Simulation summary

## gallium phosphide, point defect Br$_\text{P}$
DD-RSH-CAM results
nearest-neighbour Br–Ga distance, charge state +2: 2.65 Å
Br off-site displacement, q = +2: 0.05 Å
nearest-neighbour Br–Ga distance, charge state +1: 2.65 Å
Br off-site displacement, q = +1: 0.08 Å
nearest-neighbour Br–Ga distance, charge state 0: 2.62 Å
Br off-site displacement, q = 0: 0.18 Å